{"formula": "orthorhombic Au₃Ag₂Zn", "sg": "Cmmm", "xc": "PET-MAD-S 1.6 (machine-learned potential)", "shear modulus (Hill average) [GPa]": 24.51, "Young's modulus (Hill average) [GPa]": 68.27, "Poisson's ratio (Hill average)": 0.393, "longitudinal speed of sound in a polycrystal [km/s]": 3.128, "transverse speed of sound in a polycrystal [km/s]": 1.316, "elastic Debye temperature [K]": 172.1}
{"formula": "triclinic C₁₀H₈Br₂F₂Sb₂Ni", "sg": "P-1", "xc": "DFT-LDA", "calculated band gap [eV]": 0.00}
{"formula": "monoclinic HfZrTiSe₆", "sg": "Cm", "xc": "rev-vdW-DF2", "energy of formation [eV/atom]": -1.27}
{"formula": "monoclinic CdGa₄Se₇", "sg": "C2/c", "xc": "HSE06 hybrid DFT", "calculated band gap [eV]": 1.01}
{"formula": "Zn7Ni", "sg": "Fm-3m", "xc": "DFT (PBEsol)", "volume [Å³/atom]": 13.1}
{"formula": "monoclinic ZrSnS₂Se₂", "sg": "Cm", "case": "under biaxial strain of +1.5% in the (010) plane", "xc": "r2SCAN meta-GGA", "volume [Å³/atom]": 26.2}
{"formula": "CrSiS3", "sg": "R-3", "xc": "rev-vdW-DF2", "remark": "not the ground state", "largest spin moment on one atom [μB]": 2.866}
{"formula": "rhombohedral CaIn₂BaCl₆", "sg": "R3", "case": "lattice fixed to that of CaIn₂PbCl₆", "xc": "DFT-LDA", "mean electron mass [m_e]": 0.90}